First-principles data

pristine (001) facet of anatase TiO2, etch step Cl2(g) → Cl (on 1 O and 1 Ti) + Cl (on 1 Ti), with the surface's Ti-O parted (Cl2 breaking its Cl-Cl bond), surface unit cell of 1.28 nm² by r²SCAN+rVV10 (remark: the saddle covers only a later part of the step; the surface is metastable, as it has a lower form) → net Bader charge on the reacting Ti atom at the saddle point 2.26 e, net Bader charge on the reacting O atom at the saddle point -0.84 e